First-principles data

Crystal	Space group	Case	Functional	RPBE formation energy with respect to the mixture of competing phases [meV/atom]
Y2RuZn3	R-3m	compare: mixture	RPBE against the same mixture	6